compound & symmetry & system & theory & remark & result \\
\hline
polar Pca2₁ phase of Hf0.5Zr0.5O2 with 6.25 cat.% Si & - & (111) film at -1% biaxial strain, one quasi-random Hf15Zr15Si2O64 cell & DFT-LDA & not checked against measurements & mean static permittivity (at fixed strain) 25.3; static permittivity normal to the film (at fixed strain) 26.8; mean optical permittivity 5.23; static permittivity along the long axis a (at fixed strain) 19.4; static permittivity along b (at fixed strain) 27.6; static permittivity along the polar axis c (at fixed strain) 28.9 \\
amorphous InGaZnO4 cooled from the melt at 270 K/ps & - & Ga atom (with a share of the trapped electrons; neighbours O at 1.83, 1.86 and 1.89 Å; nearest metal In at 2.63 Å; 3.99 Å from the defect) at interstitial H (charge -1; as a hydroxyl; nearest metals Ga at 2.2 Å, Ga at 2.3 Å, Ga at 2.6 Å, Zn at 2.7 Å and Ga at 2.8 Å) & HSE06 ΔSCF on r2SCAN geometries & not checked against measurements; a learned potential made the glass; metals trap two of the electrons, and in HSE06 such forms are almost never as stable as charge +1; includes a lasting rearrangement of the glass; without the cell's charged background, about 0.2 eV higher per unit of positive charge & core-level Ga 2p binding-energy shift (relative to its element's mean in the defect-free film) -0.45 eV \\
gaseous Ru(O2CH)3 & - & name: tris(formato)ruthenium & ωB97M-V//ωB97X-D3(BJ) & - & Ru 4d share of the extra electron's orbital in the relaxed anion 90 %; O 2p share of the extra electron's orbital in the relaxed anion 7 %; root-mean-square radius of the extra electron's orbital in the relaxed anion 1.1 Å \\
a-MoO3 with 4.1 OH/nm² (Mo native oxide model) & - & reaction MoCl5 → MoCl4* + Cl* at a full inhibitor layer of aniline (bound by aniline + OH* → C6H6N* + H2O; 2.7 per nm²), 1.46 nm² cell & r2SCAN+rVV10 & not checked against measurements; one patch of a glass that a learned potential made & reaction energy (from the separated reactants to the adsorbed products) -1.01 eV \\
aqueous-phase Ge–O bond scission by HF + H3O⁺ in the GeO2 model cluster Ge(OH)F2-OGe(OH)3 & - & 3 further explicit waters, etchant at 1 mol/L, its parts already together, associative path & ωB97M-V/SMD//B3LYP-D4 & this method missed its lab check; the change with temperature is unreliable & Gibbs energy barrier at 80 °C (largest rise from the reactants or any minimum reached first, even off the path) 43.6 kJ/mol; log10 of the Eyring rate per bond in s⁻¹ (80 °C, 1 mol/L of preassociated etchant) 6.4 \\
amorphous SiO2 with 4.1 OH per nm² & - & reaction [C2H3O2]* + HfCpCl3 → Cl* + [C2H3O2]Hf(C5H5)Cl2 (HfCpCl3 = trichloro(cyclopentadienyl)hafnium) at a full inhibitor layer of acetic acid (bound by AcOH + OH* → C2H3O2* + H2O; 3.4 per nm²), 1.45 nm² cell, gas at 10 Pa & transition-state theory on HSE06-D3(BJ)//r2SCAN+rVV10 & not checked against measurements; an unconfirmed saddle; one patch of a glass that a learned potential made; the slab has a lower form; with estimated vibrations & Arrhenius activation energy of the reaction from the adsorbed state (250 °C) 1.24 eV; log10 of the rate constant of the reaction from the adsorbed state in s⁻¹ (250 °C) 1.1; log10 of the reverse rate constant in s⁻¹ (250 °C) 2.4; log10 of the reaction probability per collision (250 °C) -9.4 \\
bare α-Al2O3(0001) & - & C atom (in C6H16NSi; bonded to 3 H and C; one of 4 alike) of reacted SiH3(NiPr2) (split into C6H16NSi (on Al and O) and H (on Al)), coverage 0.73 per nm² & HSE06 ΔSCF on r2SCAN+rVV10 geometries & not checked against measurements; other products may be lower & core-level C 1s binding-energy shift (relative to C bonded to 3 H and C in gaseous SiH3(NiPr2)) -0.34 eV \\
the reaction TiBr4(g) + 4 SiH2I2(g) → TiSi2(s) + 2 SiI2(g) + 4 HBr(g) + 4 HI(g) & - & - & ωB97M(2) with measured sublimation enthalpies and rev-vdW-DF2's formation energy of the solid & the same calculation in ωB97M-V missed its lab check & reaction enthalpy at 298 K 7.85 eV \\
AlClF adsorbate on the Al/Co-terminated CoAl(110) facet & - & - & rev-vdW-DF2 & - & shortest bond from adsorbate Al to surface Co 2.24 Å; shortest bond from adsorbate Al to surface Al 3.01 Å; shortest bond from adsorbate Cl to surface Co 2.42 Å; Al-Cl bond length within the adsorbate 2.25 Å; Al-F bond length within the adsorbate 1.66 Å \\
gas-phase dissociative ionization e⁻ + ZnMe(OSiMe3) → Zn(OSiMe3)⁺ (rearranged) + CH3 + 2 e⁻ & - & - & PBE0-D3(BJ)//ωB97X-D3(BJ) & not checked against measurements & thermochemical threshold energy at 0 K 9.27 eV \\
bare Ru(0001) surface & - & reaction [C6H15O3Si]* + Hf(NEtMe)4 → NEtMe* + [C6H15O3Si]Hf(NEtMe)3* (Hf(NEtMe)4 = tetrakis(ethylmethylamido)hafnium) at a full inhibitor layer of trimethoxy(propyl)silane (bound by Si(nPr)(OMe)3 → SiC6H15O3* + ½ H2; 1.9 per nm²), 1.57 nm² cell, gas at 10 Pa & transition-state theory on optB88-vdW//r2SCAN+rVV10 & not checked against measurements; with estimated vibrations & log10 of the rate constant of the reaction from the adsorbed state in s⁻¹ (250 °C) -15.8 \\
polar orthorhombic (space group No. 29) ZrO2 co-substituted with Al (6.25% of cation sites) and Ce (3.12% of cation sites) plus compensating O-site vacancies (1.56% of O sites) & - & stress-free, one quasi-random Zr29Al2CeO63 cell, uniform polarization reversal with the polar and spacer layers swapping roles & r2SCAN+rVV10 & not checked against measurements & switching barrier 31.9 meV per formula unit; energy of the reversed state relative to the start, with the dopants left in place 18.6 meV per formula unit; spontaneous polarization (half the charge switched along c) 44.8 μC/cm² \\
ZrHfO4 & Pc & C substituting for O neighboring Ta substituting for Hf, polar orthorhombic phase, Hf and Zr in alternate (001) planes, charge -1, at a 4-fold site of O, C1 symmetry, local vibrational mode: the only one, mainly a stretch of Ta-C & r²SCAN & its lab check passed, but had no case like this & harmonic wavenumber 923 cm-1; harmonic wavenumber (¹³C in place of ¹²C at the defect's C) 892 cm-1 \\
H/Si(001)-(2×1), H-covered everywhere but the reaction site & - & reaction Si2H5* + H* → SiH2* + SiH4(g) (elimination from an adsorbed fragment; the group's SiH3 leaves with the other site's H, and its Si atom bonds to that site) at the two atoms of one dimer (Si-Si2H5 and Si-H), 2.36 nm² cell & r2SCAN+rVV10 & - & zero-point correction to the activation barrier -0.11 eV; zero-point correction to the reaction energy (to the separated products) -0.05 eV \\
aqueous cleavage of the Si-N bond of Si(OSi(OH)3)(OH)2-NHSiH3 (a cluster model of nitride with silica on it) by water (helped by H3PO4) & - & 3 further explicit waters, etchant at 1 mol/L, associative path & r2SCAN-D4/SMD//B3LYP-D4 & this method missed its lab check; the change with temperature is unreliable; ωB97M-V's Si-N barriers are far below those from measured etch rates & log10 of the Eyring rate per bond in s⁻¹ (80 °C, 1 mol/L of etchant) 6.3; log10 of the Eyring rate per bond in s⁻¹ (160 °C, 1 mol/L of etchant) 5.3 \\
gaseous Ni(MeCp)2 & - & name: bis(methylcyclopentadienyl)nickel & B2GP-PLYP-D3(BJ)//ωB97X-D3(BJ) & spin-contaminated & vertical ionization energy 6.65 eV \\
β-Si3N4(0001), surface coverage 6.0 NH2 nm⁻² and 6.0 NH nm⁻² & - & reaction N-H* + RuCp2 → N-Ru(C5H5)* + CpH (first ligand exchange), 1.50 nm² cell & RPBE//r2SCAN+rVV10 & r2SCAN+rVV10 missed its lab check on barriers & activation barrier (from the adsorbed state) 3.31 eV; transition-state energy (relative to the separated reactants) 3.53 eV; reverse barrier (from the adsorbed products) 0.44 eV; overall barrier (largest rise from any state to a later one, desorption included) 3.53 eV \\
the gas-phase protolysis WOCl4 + (CH3)2NNH2 → WO(CH3N(CH3)NH)Cl3 + HCl & - & - & ωB97M-V//ωB97X-D3(BJ) & - & Eckart tunneling factor at the highest transition state (100 °C) 1; Eckart tunneling factor at the highest transition state (200 °C) 1; Eckart tunneling factor at the highest transition state (300 °C) 1; Eckart tunneling factor at the highest transition state (400 °C) 1 \\
decomposition AlBr2I* → AlBr2* + I* over Al-terminated γ-TiAl(110) & - & - & harmonic transition-state theory on optB88-vdW//rev-vdW-DF2 & the same calculation in rev-vdW-DF2 missed its lab check on barriers; the saddle is mainly another motion than the bond's breaking & log10 of the forward rate constant in s⁻¹ (200 °C) 11.6; log10 of the forward rate constant in s⁻¹ (300 °C) 11.8; log10 of the forward rate constant in s⁻¹ (400 °C) 11.8; log10 of the backward rate constant in s⁻¹ (300 °C, per site at unit coverages) 11.2; log10 of the reaction probability per collision from the gas (300 °C) 0.0 \\
In-Ga-Zn oxide (amorphous, 2:1:1 metal atomic ratio) & - & In atom (bonded to 5 O; to 6 O without the defect; 3.98 Å from the defect) at an O vacancy holding two H (charge 0; as two H on metals; the missing O was bonded to 3 In and 1 Zn; nearest metals In at 2.0 Å, In at 2.2 Å, In at 2.3 Å, Zn at 3.1 Å and Ga at 3.6 Å) & HSE06 on r2SCAN geometries & such values missed their lab check, which had only other elements; a learned potential made the glass & quadrupole coupling C_Q of ¹¹⁵In 437 MHz \\
Au & Fm-3m & free-standing 0.71 nm thick (111) film, 3 atomic layers, 300 K, current along [10-1], by projection on atomic spheres & r²SCAN & - & share of the ballistic conductance (layer 1 from the top) 34.9 %; share of the ballistic conductance (layer 2 from the top) 30.1 % \\
(Ga, Nb) co-doped SrHfO3 perovskite (1 Ga and 1 Nb on Hf sites per 8 f.u.) & - & lowest arrangement found, stress-free, space group P-1 & r2SCAN+rVV10 & not checked against measurements & mean bond length of Ga 2.013 Å; shortest bond of Ga 1.984 Å; effective coordination number of Ga 5.9; largest displacement of Ga from its ideal site 0.00 Å; largest displacement of O from its ideal site 0.49 Å \\
columnar-ordered Sc-substituted wurtzite AlN (Sc on 33.3% of cation sites, filled columns parallel to the c axis) & - & stress-free, Al32Sc16N48 cell, single domain & DFT-LDA & - & piezoelectric constant d33 25.5 pm/V; piezoelectric constant d31 -9.3 pm/V; piezoelectric constant d15 -2.8 pm/V; piezoelectric constant d33,f of a clamped film (along c) 12.95 pm/V \\
a 6-layer stack of BN in Ab Bc Ca Ab Bc Ca stacking & - & sites lettered from the bottom, anions in capitals & r2SCAN+rVV10 & not checked against measurements & share of the valence band maximum on layer 6 from the bottom 0.00 %; conduction band minimum relative to the vacuum above (at M) -1.073 eV; share of the conduction band minimum on layer 1 from the bottom 0.00 %; share of the conduction band minimum on layer 2 from the bottom 2 %; share of the conduction band minimum on layer 3 from the bottom 9 %; share of the conduction band minimum on layer 4 from the bottom 24 % \\